Computed values

[MACE-MPA-0+D3(BJ) (machine-learned potential)] GaAlO3 in R3c, -0.5% uniaxial strain parallel to [0001]: energy difference ΔE with respect to the unstrained lattice = 0.222 meV/atom, uniaxial stress (tension positive) = -1.565 GPa
[PET-OMAD-S (machine-learned potential)] Hf2Se3Te, 2D sheet, under an in-plane biaxial strain of +1.6%: energy difference ΔE with respect to the unstrained lattice = 3.962 meV/atom, average in-plane stress (tensile positive) = 0.960 N/m
[PET-OMAD-S+D3(BJ) (machine-learned potential)] W3MoS2Se6 in P3m1, -3% uniaxial strain along [1-100], other dimensions held: energy difference ΔE with respect to the unstrained lattice = 12.02 meV/atom, uniaxial stress (tension positive) = -7.259 GPa
[RPBE] In2Ba in P4/nmm, -4.5% uniaxial strain parallel to [110] (remark: doubtful): energy difference ΔE with respect to the unstrained lattice = 10.00 meV/atom
[GGA-PBEsol] Ruddlesden–Popper Zr2Ba3O7, [110]–[001] shear strain: +3%: energy difference ΔE with respect to the unstrained lattice = 2.453 meV/atom, shearing stress (τ) = 1.647 GPa
[WC] ScInN2 in R-3m, -1.2% biaxial strain in the (0001) plane: energy difference ΔE with respect to the unstrained lattice = 4.782 meV/atom, average in-plane normal stress (+ tensile, − compressive) = -5.463 GPa
[PET-OMAD-S (machine-learned potential)] MoW2O9 in Cmmm, +1.6% equibiaxial strain in (001): energy difference ΔE with respect to the unstrained lattice = 10.25 meV/atom, average in-plane normal stress (+ tensile, − compressive) = 6.661 GPa
[MACE-MPA-0 (machine-learned potential)] defect chalcopyrite HgGa2S4 in I-4, +1.5% biaxial strain in the (001) plane, other dimensions held: energy difference ΔE with respect to the unstrained lattice = 2.632 meV/atom, average in-plane normal stress (+ tensile, − compressive) = 1.129 GPa
[MACE-MPA-0 (machine-learned potential)] pyrochlore Sc2Ge2O7, -0.8% equibiaxial strain in (111): energy difference ΔE with respect to the unstrained lattice = 1.418 meV/atom, average in-plane normal stress (+ tensile, − compressive) = -2.751 GPa
[PET-OMAD-S (machine-learned potential)] gamma-CuI, -2.25% equibiaxial strain in (111): energy difference ΔE with respect to the unstrained lattice = 7.019 meV/atom, average in-plane normal stress (+ tensile, − compressive) = -1.879 GPa
[GGA-PBE] GeSiN2O in P2_1, +2.4% equibiaxial strain in (001): energy difference ΔE with respect to the unstrained lattice = 11.33 meV/atom, average in-plane normal stress (+ tensile, − compressive) = 5.667 GPa
[LDA] SiGe in P-6m2, -0.5% equibiaxial strain in (10-10): energy difference ΔE with respect to the unstrained lattice = 0.657 meV/atom, average in-plane normal stress (+ tensile, − compressive) = -1.035 GPa
[GGA-PBEsol] GaIn3N4 in Pm, -2% equibiaxial strain in (001): energy difference ΔE with respect to the unstrained lattice = 9.152 meV/atom, average in-plane normal stress (+ tensile, − compressive) = -5.010 GPa
[PET-OMAD-S (machine-learned potential)] WCoP in Pnma, [001]–[100] shear strain: +5.4%: energy difference ΔE with respect to the unstrained lattice = 13.38 meV/atom, shearing stress (τ) = 6.885 GPa
[CHGNet 0.3.0 (machine-learned potential)] NiCo3Si4 in R3, +1.5% equibiaxial strain in (0001): energy difference ΔE with respect to the unstrained lattice = 3.535 meV/atom, average in-plane normal stress (+ tensile, − compressive) = 3.475 GPa
[PET-OMat-S (machine-learned potential)] SnSiO4 in Cmmm, +2.25% shear strain between [100] and [010]: energy difference ΔE with respect to the unstrained lattice = 1.049 meV/atom, shearing stress (τ) = 1.509 GPa